Simulation summary

1. Sb2STe2 (P2/m), -2% uniaxial strain along [010]: r²SCAN+rVV10 median energy of optical transitions 1.854 eV, energy difference ΔE with respect to the unstrained lattice 2.464 meV atom⁻¹, tension-positive uniaxial stress -1.304 GPa
2. C14H30Cl2N4O8 (P1), at 2 GPa: r²SCAN+D3(BJ) lowest optical phonon frequency at Γ (imaginary shown as negative) 40.72 cm⁻¹
3. VCrPt2 (P4/mmm): rev-vdW-DF2 (remark: doubtful: it includes the strain energy of another functional's geometry) formation energy per atom -0.3 eV per atom
4. Mo3 Se8 Ta1 (P-6m2), +1.6% biaxial strain in the (0001) plane: rev-vdW-DF2 electronic DOS in a window of about ±0.4 eV centered on the Fermi energy 0.215 states/eV per atom, energy difference ΔE with respect to the unstrained lattice 6.642 meV atom⁻¹, mean biaxial stress (tension positive) 3.218 GPa
5. NbV7B8 (C2), +3% biaxial strain in the (001) plane: HSE06 electronic DOS in a window of about ±0.4 eV centered on the Fermi energy 0.287 states/eV per atom
6. LaCuPb (P63mc), +0.75% biaxial strain in the (10-10) plane: PET-OMAD-S (machine-learned potential) volume per atom 25 Å³/atom
7. Ag1 Cu4 U1 (F-43m): HSE06 (remark: not the ground state; doubtful) formation energy per atom 0.0 eV per atom
8. Cd1 I3 Li1 (C2/m), -1.6% uniaxial strain along [100]: HSE06+D3 distance from lithium to the furthest atom in its first coordination sphere 3.080 angstrom